compound; space group; system; method; largest spin moment on one atom [μB]
SrCoO₂; P3₁21; -; DFT-LDA; 2.112
Rb4MoSe2S2; Cmm2; -; GGA-PBEsol; 1.349
TiSn₂S₆; P3̄m1; Ta replacing Ti (Ta_Ti), 1 out of 4; LAK; 0.243
Cd₃CoS₄; Amm2; -; optB88-vdW; 2.412